Simulation summary

Q: What does r²SCAN+U give for SrLaCrO4 in I4mm?
A: The mass-specific isochoric heat capacity at 298 K is 0.415 J/(g K).

Q: What does r2SCAN give for aluminum monoxycarbide in Pna21?
A: The largest thickness-shear coupling k² is 5.5 %, the largest thin-film piezoelectric coefficient e31,f is 0.86 C m⁻² and the maximum harvesting FOM (e31,f)²/(ε_0ε_r) is 6.7 GPa.

Task: estimate the HSE06 result for the tellurium 3d5/2 core state in SeTe2 in R3m.
Answer: binding energy with respect to the top of the valence band 569.91 eV

Q: What does r2SCAN give for BaF8Sc2 in C2?
A: The ν of the strongest IR band is 495 cm^-1, the IR intensity of the most intense mode is 870 km/mol, the ΣI_IR is 4186 km/mol and the frequency of the highest polar LO mode is 633 cm^-1.